Computed values

HSE06 run on GaAlPAs (space group Pmm2, #25) finished: calculated largest energy gap near the Fermi level = 1.912 eV, calculated highest occupied to lowest unoccupied eigenvalue gap = 1.912 eV
BLYP run on Pt3Pd2Zn4 (11-20) surface (space group P-3m1, #164), 4.3 Å film finished: WF = 4.46 eV
rVV10 run on MoVS2Se2 (space group P-6m2, #187), neutral Se_S, 24-atom cell finished: mean density of states in a window of roughly ±0.4 eV centred on EF = 0.388 states/eV per atom, spin polarisation near the Fermi level = -27.83 %, net magnetic moment of the simulation cell (spin only) = 3.22 μ_B, maximum local spin moment = 0.790 μ_B
r²SCAN run on Ga6PAs2Sb3 (space group Cm) finished: ΔHf = -0.32 eV/atom
PBEsol run on Cs3Ag2Cl3Br2 (space group Fmmm), I substituting for Cl (next to 6 Cs), 1 in 9 finished: substitution energy E_sub = 0.53 eV
PBEsol run on Cu2ZrTe3 (space group C2/m, #12) (remark: doubtful: it relaxed to a cell whose proportions differ from the given one's by over 8%) finished: mean density of states in a window of roughly ±0.4 eV centred on EF = 0.148 states/eV per atom
BEEF-vdW run on ZrTiS4 (space group P2/m), sheet, 1 layer finished: E_vac − E_VBM = 6.51 eV
r²SCAN run on V2Ti2O7 (010) surface (space group P-1, #2), 5.0 Å film finished: maximum local spin moment = 1.516 μ_B
PBEsol run on Ge7C (space group Imm2, #44), Sb_Ge (site 5 of 7), 1 in 28 finished: unit-cell edge length a = 3.863 angstrom, cell parameter along the b axis = 25.06 angstrom, lattice constant c = 6.628 angstrom, avg. dopant–NN distance = 2.246 angstrom, relative variation of the volume per atom = 1.787 %
rVV10 run on Ta5CdSe12 (space group P3), close pair finished: shortest Cd–Cd distance = 3.531 angstrom
SOGGA run on rock-salt CdO finished: reflectivity R(λ = 589 nm) = 23.14 %, index of refraction at 589 nm = 2.720, 589 nm extinction coefficient = 0.563, index of refraction at 193 nm = 2.236, 193 nm extinction coefficient = 1.528; vs measured: refractive index = 2.49 (monteponite (halite type), at 589 nm)
r²SCAN run on In4Ga3Sb7 (space group R3), S substituting for Sb (site 2 of 3), 1 in 14 finished: unit-cell edge length a = 11.85 angstrom, lattice constant c = 11.06 angstrom, average bond length at the dopant site (4 nearest neighbors) = 2.627 angstrom, relative variation of the volume per atom = -0.655 %
rVV10 run on NdBr3 (space group Cmcm), sheet, 2 layers finished: CBM depth below vacuum = 6.15 eV
PBEsol run on LaCoC (space group P21/c, #14) finished: ΔHf = -0.29 eV/atom
PBEsol run on LaTiSb2 (space group P4/nmm, #129), neutral V_La, 32-atom cell finished: mean density of states in a window of roughly ±0.4 eV centred on EF = 0.804 states/eV per atom
vdW-DF2 run on Ga3AlP4 (space group P3m1, #156), neutral V_Ga (site 6 of 6), 48-atom cell finished: maximum local spin moment = 0.278 μ_B
MACE-MPA-0 (machine-learned potential) run on MgPt2Si2 (space group C2/m, #12), neutral V_Pt, 30-atom cell, from the pure elements finished: defect formation energy = 2.33 eV
HSE06 run on Ti6InBi (space group Pm-3, #200), neutral He_i, 32-atom cell finished: mean density of states in a window of roughly ±0.4 eV centred on EF = 1.087 states/eV per atom
LAK run on Sr2CdAsSb (space group Cmc21, #36), Sn_Sb, 1 in 6 (remark: doubtful: it includes the strain energy of another functional's geometry) finished: substitution energy E_sub = 1.57 eV
LDA run on CdHg2Se3 (space group Cc), (010) surface, 13.0 Å film finished: CBM depth below vacuum = 4.90 eV
PBEsol run on Zr2Sn (space group I4/mmm, #139), neutral Zr_i, 27-atom cell (remark: doubtful: the average over energy may be far from the value at the Fermi level itself, and can even change the other way) finished: mean density of states in a window of roughly ±0.4 eV centred on EF = 0.789 states/eV per atom
EAM (force field) run on Co4Ni5 (space group I4/mmm, #139) finished: volume = 11.0 Å3/atom
PBEsol run on VPd2Au2 (110) surface (space group I4/mmm, #139), 7.8 Å film finished: mean density of states in a window of roughly ±0.2 eV centred on EF = 0.747 states/eV per atom
r²SCAN run on La2Si2O7 (110) surface (space group C2/m, #12), 5.7 Å film finished: calculated E_gap = 4.15 eV
PBEsol run on TaNb2Mo3 (010) surface (space group Amm2, #38), 4.8 Å film finished: WF = 3.84 eV
r²SCAN+SOC run on La5Ge2Te (space group Fmmm, #69), neutral Ge_Te, 32-atom cell, from the pure elements (remark: doubtful: it includes the strain energy of another functional's geometry) finished: defect formation energy = 1.45 eV
r²SCAN run on U2Cu4As5 (space group I4/mmm, #139) finished: magnetic moment per atom = 0.39 μ_B/atom
PBEsol run on LiNbO3-type MgTiO3, Pb_Ti, 1 in 8 finished: calculated largest energy gap near the Fermi level = 2.663 eV, calculated highest occupied to lowest unoccupied eigenvalue gap = 2.663 eV; vs measured: undoped MgTiO3 (R-3): band gap = 3.7 eV (298 K)
r²SCAN run on Ti2TaSi6 (space group C222, #21) finished: Debye characteristic temperature from elastic data = 676.5 K
r²SCAN run on TiNbC2 (110) surface (space group P4/mmm, #123), 4.4 Å film finished: surface energy γ = 1.80 J/m^2
PBEsol+DMFT run on CaV2O5 (space group P21/m, #11), Ir_Ca, 1 in 4 finished: long-time d-shell moment in the paramagnet (maximum over sites) = 1.005 μ_B, largest instantaneous d-electron local moment = 1.617 μ_B
r²SCAN run on MgAg2GeSe4 (100) surface (space group I-4, #82), 8.9 Å film finished: CBM depth below vacuum = 4.53 eV